Crystal & Symmetry & System & Method & Result \\
\hline
Ti₂GaN MAX phase & - & In-on-Ti substitution, sublattice concentration 1/16 & HSE06 & density of electronic states g(E) within roughly 0.4 eV on either side of the Fermi level 0.323 states/eV per atom \\
Ru₂PtAl₃ & Cmmm & neutral N at an interstitial site, supercell size: 24 atoms & SOGGA & density of electronic states g(E) within roughly 0.4 eV on either side of the Fermi level 0.172 states/eV per atom \\
Ti₃Pt & Pm3̄n & Ge-on-Ti substitution, sublattice concentration 1/24 & r2SCAN+SOC & density of electronic states g(E) within roughly 0.4 eV on either side of the Fermi level 1.075 states/eV per atom \\
Ta2W3S9Se & R3m & neutral W vacancy (site 2 of 3), 45-atom cell & optB88-vdW & density of electronic states g(E) within roughly 0.4 eV on either side of the Fermi level 0.308 states/eV per atom \\
SnGe11 & Cm & In substituting for Sn, 1 in 4 & GFN1-xTB (tight binding) & density of electronic states g(E) within roughly 0.4 eV on either side of the Fermi level 0.118 states/eV per atom \\
Nb8Mn5Fe3 & Pm-3m & - & PBEsol+SOC & density of electronic states g(E) within roughly 0.4 eV on either side of the Fermi level 0.803 states/eV per atom; largest on-site spin moment 1.092 μ_B; magnitude of the largest atomic orbital magnetic moment 0.031 μ_B \\
Ge₆Si₅C & Pm & As-on-Ge substitution (site 2 of 6), sublattice concentration 1/12 & r2SCAN+SOC & density of electronic states g(E) within roughly 0.4 eV on either side of the Fermi level 0.124 states/eV per atom \\
Pt₂Sn₃ & P6₃/mmc & Rh-on-Sn substitution (6-fold site), 16.7% Rh-doped & HSE06 & density of electronic states g(E) within roughly 0.4 eV on either side of the Fermi level 0.379 states/eV per atom \\